Cd1 Mg2 O4 Zn1 in P4mm, No. 99, ε_biax = -1.5% in the (001) plane by DFT-r2SCAN -> relative change in the (001) interplanar spacing 2.754 %